## NbAs (space group No. 109), dilute solid solution of tungsten
r²SCAN results
remark: it replaces Nb
enthalpy of dissolution per solute atom at saturation: 0.38 eV
volume change: -3.3 Å³ per solute atom